{"compound": "wet chemical oxidation of the Ge-Si bond in SiGe (cluster model GeH(OH)₂-SiH₃) by ClO⁻ in water", "system": "stepwise oxidative pathway, 1 M etchant, 3 added explicit waters", "method": "ωB97M-V/SMD//B3LYP-D4", "remark": "this method missed its lab check", "Gibbs energy of the reactant complex relative to the separated reactants (25 °C) [kJ/mol]": 21.5, "Gibbs energy of the first transition state relative to the separated reactants (Si-O forms, 25 °C) [kJ/mol]": 36.1, "Gibbs energy of the intermediate relative to the separated reactants (with the bond whole, 25 °C) [kJ/mol]": 19.0, "Gibbs energy of the second transition state relative to the separated reactants (Ge-O forms, Ge-Si breaks and O-Cl breaks, 25 °C) [kJ/mol]": 50.5, "Gibbs energy of the product complex relative to the separated reactants (25 °C) [kJ/mol]": -421.5}
{"compound": "a-InGaZnO₄ terminated by OH at an areal density of 6.9 nm⁻²", "system": "band of the rock of CH3 bonded to C (mixed with the rock of CH2 bonded to C and O; the 3rd highest in wavenumber of 3 such; 4 modes per cell) at the reacting site after the step O-H* + Si(OEt)4 → O-Si(OEt)3* + EtOH, cell covering 1.2 square nanometres", "method": "r²SCAN+rVV10", "remark": "such values missed their lab check in r2SCAN+rVV10; one small patch, and a learned potential made the glass; the product may have lower forms", "harmonic wavenumber (intensity-weighted mean) [cm-1]": 801, "harmonic wavenumber with D in place of H [cm-1]": 604}
{"compound": "diamond cubic Si", "space_group": "Fd-3m", "system": "Hf on Si's site, neutral, Hf relaxed off the site", "method": "HSE06 (partly with r²SCAN force constants) + T-matrix", "remark": "not checked against measurements; from a small supercell, whose images affect the defect strongly", "lowest resonant phonon-scattering frequency (sharp or broad, from the scattering phase shifts) [THz]": 1.4}
{"compound": "baddeleyite-type hafnium oxide", "system": "O-site P (P_O), threefold-coordinated O site, charge state -1, P displaced off-site on relaxation", "method": "GGA-PBEsol", "distance from P to O (the nearest O among the neighbors of P and of its starting site) [Å]": 2.75, "stretching force constant between P and O (the nearest O among the neighbors of P and of its starting site) [eV/Å²]": 3.8, "distance from P to O (the 2nd nearest O among the neighbors of P and of its starting site) [Å]": 2.92, "stretching force constant between P and O (the 2nd nearest O among the neighbors of P and of its starting site) [eV/Å²]": 2.7}
{"compound": "4H-SiC(0001) with 1 ML of OH atop the surface Si atoms", "system": "band of the bend of OH bonded to Mo and Si (the higher in wavenumber of 2 such; one mode per cell) at the reacting site after the step O-H* + MoO2Cl2 → O-MoO2Cl* + HCl, cell covering 1.0 square nanometres", "method": "r²SCAN+rVV10", "remark": "not checked against measurements; an idealized termination; the product may have lower forms", "infrared intensity (per cell, field normal to the surface) [km/mol]": 260}
{"compound": "P21/c monoclinic phase of Hf₀.₇₅Zr₀.₂₅O₂ with Si dopants occupying 3.12% of cation sites", "system": "zero stress, one Hf₂₃Zr₈SiO₆₄ special quasirandom structure (SQS)", "method": "DFT-LDA", "mean static permittivity (at fixed strain)": 18.2, "lowest principal static permittivity (at fixed strain)": 15.2, "middle principal static permittivity (at fixed strain)": 18.5, "highest principal static permittivity (at fixed strain)": 21.0}
{"compound": "clean (0001) surface of β-Si₃N₄", "system": "surface Si atom (bonded to 3 N, and to Cl of the adsorbate; 0.3 Å below the adsorbate-free surface's top heavy atom; one of 2 alike) beside intact adsorbed SiHCl3, surface coverage 0.67 nm⁻²", "method": "HSE06 ΔSCF on r²SCAN+rVV10 geometries", "remark": "its lab check passed, but had no case like this; the surface is metastable, as it has a lower form; at best metastable, as a reacted form is lower", "core-level Si 2p3/2 binding energy (from the vacuum level of the adsorbate-free surface, calibrated to one measured line) [eV]": 107.13, "core-level Si 2p3/2 binding-energy shift (relative to the substrate's own line) [eV]": 0.31}
{"compound": "Al(acac)(ads) → Al(ads) + acac(ads) on RuAl(110) with mixed Al/Ru termination", "system": "acac: acetylacetonate", "method": "harmonic transition-state theory on r²SCAN+rVV10//rev-vdW-DF2", "remark": "the same calculation in rev-vdW-DF2 missed its lab check on barriers; a much lower path may exist; DFT didn't follow the whole path; the slab's lower magnetic state isn't used", "log10 of the forward rate constant in s⁻¹ (200 °C)": -1.7, "log10 of the forward rate constant in s⁻¹ (300 °C)": 0.6, "log10 of the forward rate constant in s⁻¹ (400 °C)": 2.1, "log10 of the backward rate constant in s⁻¹ (300 °C, per site at unit coverages)": 6.2}
{"compound": "*CH₂C(O)CHCCH → *CH₂C(O)CHCC + *H on NiAl(100) (Al-terminated)", "method": "r²SCAN+rVV10//rev-vdW-DF2", "remark": "not checked against measurements", "reaction energy (each species adsorbed separately) [eV]": 0.33}
{"compound": "bare (110)-oriented Mo", "system": "loss peak (mostly the antisymmetric deformation of CH3 bonded to three Mo) in the infrared difference spectrum (after less before, reacting groups only, field normal to the surface, 20 cm-1 line width) of the step Me* → CH2* + H* (earlier: Me is adsorbed alone), cell covering 1.1 square nanometres", "method": "r²SCAN+rVV10", "remark": "not checked against measurements; the product may have lower forms", "infrared intensity lost (per cell, as that of one line of the same height) [km/mol]": 4.0}
{"compound": "magnesium oxide (MgO)", "system": "Mg-site Cu (Cu_Mg), total magnetization (μB): 1 for q = 0, 0 for q = -1", "method": "DD-r²SCAN + one-dimensional multiphonon theory with HSE06 coupling", "remark": "such values missed their lab check badly, and real capture can be far faster", "direct multiphonon capture cross-section at 300 K (electron capture at charge 0) [cm²]": 5.7e-20}
{"compound": "protonolysis reaction SiF₂I₂(g) + HI(g) → SiFI₃(g) + HF(g)", "method": "CCSD(T)//ωB97X-D3(BJ)", "remark": "the same calculation in ωB97M-V missed its lab check on activation energies; its basis overbinds saddles with such heavy atoms, so the barrier is probably too low", "activation enthalpy at 298 K (from separated reactants, singlet path) [kJ/mol]": 178.8}
{"compound": "formation of SiH₃SiH₂* and HCl* from Si₂H₆* and Cl* on the silicon-terminated TiSi(210) surface (indexed with b < c < a)", "method": "harmonic transition-state theory on RPBE//rev-vdW-DF2", "remark": "an adsorbate has partly split; only an estimate, as no saddle converged", "log10 of the forward rate constant in s⁻¹ (200 °C, per site at unit coverages)": -0.4, "log10 of the forward rate constant in s⁻¹ (300 °C, per site at unit coverages)": 1.9, "log10 of the forward rate constant in s⁻¹ (400 °C, per site at unit coverages)": 3.5}
{"compound": "amorphous GaZnO_x (Ga/Zn = 2/1)", "system": "Ga atom (bonded to 4 O; 3.16 Å from the defect) at interstitial H (charge -1; as a hydroxyl; nearest metals Ga at 2.4 Å, Ga at 2.6 Å, Ga at 2.8 Å, Ga at 2.9 Å and Ga at 3.1 Å)", "method": "LAK on r²SCAN geometries", "remark": "such values missed their lab check; a learned potential made the glass; metals trap two of the electrons", "quadrupole coupling C_Q of ⁷¹Ga [MHz]": 18.0}
{"compound": "bixbyite yttrium oxide", "system": "Hf-O pair (Hf_Y–Oᵢ), charge +1, on the Y site with 6 O at 2.25 to 2.33 Å, atom: O with 1 O at 1.49 Å, 1 Hf at 2.13 Å and 2 Y at 2.28 to 2.45 Å, part of the defect", "method": "r²SCAN", "Bader charge of O (ground state) [e]": -0.74, "change in the Bader charge of O (from the perfect crystal) [e]": 0.73}
{"compound": "gaseous ScH(NEtMe)", "system": "name: (ethylmethylamido)hydridoscandium", "method": "ωB97M-V//ωB97X-D3(BJ)", "remark": "not checked against measurements", "adiabatic ionization energy [eV]": 5.56}
{"compound": "B3 aluminum phosphide", "system": "Al-site vanadium", "method": "DD-RSH-CAM", "remark": "this method missed its lab check on levels", "zero phonon line (hole capture at charge -1) [eV]": 2.04, "relaxation energy (hole capture at charge -1) [eV]": 0.26, "mean phonon energy (hole capture at charge -1) [meV]": 43, "lower bound on the Huang Rhys factor (hole capture at charge -1)": 6.0, "classical barrier to nonradiative capture (hole capture at charge -1) [eV]": 3.09, "emission peak if radiative (hole capture at charge -1) [eV]": 1.78}
{"compound": "Pr-doped, O-deficient tetragonal ZrO₂ (P42/nmc) with Pr on 12.5% of cation sites and compensating vacancies on 3.12% of O sites", "system": "zero stress, one Zr₂₈Pr₄O₆₂ special quasirandom structure (SQS)", "method": "DFT-LDA", "remark": "the same calculation in r2SCAN+rVV10 missed its lab check", "mean static permittivity (at fixed strain)": 32.2, "lowest principal static permittivity (at fixed strain)": 26.1, "middle principal static permittivity (at fixed strain)": 31.5, "highest principal static permittivity (at fixed strain)": 38.8}
{"compound": "gaseous MgH(NEt2)", "system": "name: (diethylamido)hydridomagnesium", "method": "binary-encounter-Bethe (BEB) theory on Hartree-Fock orbitals with an ωB97M-V threshold", "remark": "not checked against measurements", "electron energy at the peak of the ionization cross section [eV]": 70}
{"compound": "amorphous InGaO_x (In/Ga = 2/1)", "system": "O atom (neighbours In at 2.10 Å (which has 6 O), In at 2.19 Å (6 O), In at 2.34 Å (6 O), In at 2.38 Å (6 O)), quenched sample no. 7, free of defects, convolved with a 1 eV broadening function, energies calibrated on the observed peak of ZnO", "method": "r²SCAN with half a core hole", "remark": "such values missed their lab check; a learned potential made the glass", "onset of the O K-edge absorption (where the cross-section reaches 0.25 Mb) [eV]": 531.24, "centroid of the O K-edge absorption (over 528 to 548 eV) [eV]": 537.85, "peak energy of the O K-edge absorption (1st of 4 peaks) [eV]": 533.8, "peak energy of the O K-edge absorption (2nd of 4 peaks) [eV]": 536.7, "peak energy of the O K-edge absorption (3rd of 4 peaks) [eV]": 539.6, "peak energy of the O K-edge absorption (4th of 4 peaks) [eV]": 545.3}
{"compound": "Nd-doped polar orthorhombic ZrO₂ (Pca2₁) with Nd on 6.25% of cation sites and charge-compensating vacancies on 1.56% of O sites", "system": "(001) film, εxx = εyy = -2%, single SQS cell (Zr₃₀Nd₂O₆₃)", "method": "r²SCAN+rVV10", "mean Bader charge of Nd [e]": 2.20, "mean Bader charge of Zr [e]": 2.68, "mean Bader charge of O [e]": -1.35}
{"compound": "gaseous NiF(acac)", "system": "name: (acetylacetonato)fluoronickel", "method": "G0W0@ωB97X-D3(BJ)//ωB97X-D3(BJ)", "remark": "not checked against measurements", "binding energy of occupied level 43 (counted from the highest, with levels of like energy grouped) [eV]": 33.5}
{"compound": "Ge-Ge bond oxidation of GeH(OH)₂-GeH₃ (germanium cluster model) by H₂O₂ with HF in aqueous solution", "system": "3 extra waters included explicitly, relative to the preassociated etchant at 1 M, multistep oxidation path", "method": "ωB97M-V/SMD//B3LYP-D4", "remark": "this method missed its lab check", "electronic energy of the reactant complex relative to the separated reactants [kJ/mol]": -39.2, "electronic energy of the first transition state relative to the separated reactants (Ge-O forms and H transfer) [kJ/mol]": 50.5, "electronic energy of the first intermediate relative to the separated reactants (adduct) [kJ/mol]": -15.9, "electronic energy of the second transition state relative to the separated reactants (Ge-F forms) [kJ/mol]": 21.0, "electronic energy of the second intermediate relative to the separated reactants (adduct) [kJ/mol]": 9.3, "electronic energy of the third transition state relative to the separated reactants (Ge-O forms, Ge-Ge breaks, O-O breaks and 2 H transfers) [kJ/mol]": 61.7}
{"compound": "homogeneous gas reaction Si(CH₃)₄ + Cl → Si(CH₂)(CH₃)₃ + HCl (abstraction by Cl)", "method": "ωB97X-D3(BJ)", "reaction entropy at 298 K and 1 bar [J/(mol K)]": 54.5, "zero-point contribution to the reaction enthalpy [kJ/mol]": -18.4}
{"compound": "alpha-alumina", "space_group": "R-3c", "system": "Ca-Y pair (Ca_Al–Y_Al), charge -1, atom: Ca with 6 O at 2.06 to 2.34 Å, part of the defect", "method": "PBEsol ΔSCF on r²SCAN geometries", "remark": "such values missed their lab check, which had only other elements", "core-level Ca 2p binding-energy shift (relative to Ca on Al's site at charge -1) [eV]": 0.06}
{"compound": "(100) germanium with a 2×1 dimer reconstruction and every dimer atom singly H-terminated", "system": "etch step (*Ge)2GeH2 + H(g) → (*Ge)GeH3 + *Ge• (H• breaking the Ge-Ge back bond; once the site has reacted with 1 H2), computational cell spanning 1.28 nm² in the surface plane", "method": "r²SCAN+rVV10", "remark": "this method missed its lab check on barriers; for an etchant aimed at that atom, though a free one may go elsewhere; no saddle was found; semilocal DFT tends to lower or remove radicals' barriers", "activation barrier (from the start of the path) [eV]": 0.00}
{"compound": "gaseous SnMeCl3", "system": "name: trichloro(methyl)tin", "method": "binary-encounter-Bethe (BEB) theory on G0W0 levels//ωB97X-D3(BJ)", "remark": "not checked against measurements", "electron-impact ionization rate coefficient (Maxwellian electrons, kT = 2 eV) [m³/s]": 2.7e-16, "electron-impact ionization rate coefficient (Maxwellian electrons, kT = 3 eV) [m³/s]": 2.8e-15, "electron-impact ionization rate coefficient (Maxwellian electrons, kT = 5 eV) [m³/s]": 2.1e-14, "electron-impact ionization rate coefficient (Maxwellian electrons, kT = 10 eV) [m³/s]": 1.2e-13}
{"compound": "rutile SnO2", "space_group": "P42/mnm", "system": "In on Sn's site next to In on Sn's site, charge 0, spin 1, about Cs symmetry, nucleus: Sn with 6 O at 2.01 to 2.16 Å, 5.13 Å from the atom with the most spin", "method": "PBEsol on HSE06 geometries", "remark": "not a gapped ground state in this method", "net spin on the atom (in its Voronoi cell) [electrons]": -0.006}
{"compound": "the aqueous cleavage of the Ge-O bond of GeCl(OH)2-OGeH3 (a cluster model of GeO2) by HF with H3O⁺", "system": "3 further explicit waters, etchant at 1 mol/L, its parts already together, associative path", "method": "r²SCAN-D4/SMD//B3LYP-D4", "remark": "this method missed its lab check", "Gibbs energy of the reactant complex relative to the separated reactants (25 °C) [kJ/mol]": 17.2}
{"compound": "amorphous InGaO_x (In/Ga = 1/5)", "system": "O atom (neighbours Ga at 1.88 Å (which has 3 O), Ga at 1.91 Å (5 O), In at 2.03 Å (6 O); 3.67 Å from the defect) at an O vacancy holding one H (charge -1; as H on metal; the missing O was bonded to 3 Ga; nearest metals Ga at 1.4 Å, Ga at 1.9 Å, Ga at 2.0 Å, Ga at 3.2 Å and Ga at 3.5 Å)", "method": "LAK ΔSCF on r²SCAN geometries", "remark": "not checked against measurements; a learned potential made the glass; metals trap two of the electrons, and in HSE06 such forms are almost never as stable as charge +1; without the cell's charged background, about 0.2 eV higher per unit of positive charge", "core-level O 1s binding-energy shift (relative to its element's mean in the defect-free film) [eV]": -0.52}
{"compound": "amorphous InGaO_x (In/Ga = 1/2)", "system": "Ga atom (bonded to 5 O; 3.87 Å from the defect) at an O vacancy with one H 2.3 Å away (charge -1; as H on metal; the missing O was bonded to 1 In and 3 Ga; the metals nearest to the vacant site are Ga at 1.6 Å, Ga at 1.7 Å, Ga at 2.3 Å, In at 2.7 Å and Ga at 3.3 Å)", "method": "r²SCAN", "remark": "such values missed their lab check; a learned potential made the glass; metals trap two of the electrons, and in HSE06 such forms are almost never as stable as charge +1", "quadrupole coupling C_Q of ⁷¹Ga [MHz]": 12.4, "field-gradient asymmetry η": 0.88}
{"compound": "gas-phase silylation reaction BBr₃ + SiHCl₃ → BBr₂SiCl₃ + HBr", "method": "transition-state theory with Eckart tunneling on PW6B95-D3(BJ)//ωB97X-D3(BJ)", "remark": "not checked against measurements", "log10 of the rate constant in cm³ molecule⁻¹ s⁻¹ (100 °C, high-pressure limit)": -35.9, "log10 of the rate constant in cm³ molecule⁻¹ s⁻¹ (200 °C, high-pressure limit)": -31.5, "log10 of the rate constant in cm³ molecule⁻¹ s⁻¹ (300 °C, high-pressure limit)": -28.6, "log10 of the rate constant in cm³ molecule⁻¹ s⁻¹ (400 °C, high-pressure limit)": -26.5}